{"formula": "CoAg3C6P6", "sg": "P-31m", "xc": "DFT (r2SCAN)", "hole mass (harmonic mean over directions) [m_e]": 1.819}
{"formula": "CaH2CdO2Cl2", "sg": "P3m1", "xc": "DD-RSH-CAM", "calculated smallest direct gap [eV]": 6.744}
{"formula": "Hf2TiS6", "sg": "P-3m1", "xc": "r²SCAN+D3(BJ)", "lowest optical phonon at the zone centre (negative if imaginary) [cm⁻¹]": 20.54}
{"formula": "CuNiC4N4", "sg": "Cmcm, No. 63", "xc": "HSE06+D3(BJ)", "net moment [μB/atom]": 0.10}
{"formula": "AlCd2KS4", "sg": "I-42m, No. 121", "xc": "DFT (PBEsol)", "lowest optical phonon at the zone centre (negative if imaginary) [cm⁻¹]": 54.62, "mean electronic relative permittivity": 5.532, "long-wavelength refractive index (mean over directions)": 2.352}
{"formula": "BaO", "sg": "P63mc", "xc": "rVV10", "lowest optical phonon at the zone centre (negative if imaginary) [cm⁻¹]": 42.05}
{"formula": "CuRuHf2", "sg": "Fm-3m, No. 225", "xc": "PET-OMat-S (machine-learned potential)", "bulk modulus [GPa]": 157}
{"formula": "HgSrF4", "sg": "P4/nmm, No. 129", "case": "2 + 2 superlattice", "xc": "DFT (PBEsol)", "remark": "doubtful: two programs disagree under PBEsol", "hole mass (harmonic mean over directions) [m_e]": 3.028}